HSE gives C_i near SiO2 on polar-face 4H-SiC (model 3) (3.6 Å into the 4H-SiC from interface 2, the C face, (000-1), of 4H-SiC against SiO2, bonded to 1 C + 3 Si at charge +2, bonded to 1 C + 3 Si at charge -2) (remark: one site in one model; includes a wider rearrangement of the stack; its depth differs with its charge; this method missed its lab check) an E(0/-1) − EV in terms of the 4H-SiC valence band edge of 1.64 eV, a thermodynamic charge-transition level ε(0/-1) below the conduction-band minimum of 4H-SiC of 1.49 eV, a 0/-1 CTL referenced to the VBM of amorphous SiO2 of 4.33 eV and an EC − Et (0/-1, a-SiO2) of 3.14 eV.
HSE gives a Si vacancy near the interface of Al2O3 on 4H-SiC(0001) (5.9 Å into the 4H-SiC from interface 1, the Si face, (0001), of 4H-SiC against Al2O3, at a site bonded to 4 C) (remark: one site in one model; a metastable level; the defect moves or rebonds away from this site; this method missed its lab check) an E(+1/-1) − EV in terms of the 4H-SiC valence band edge of 2.07 eV.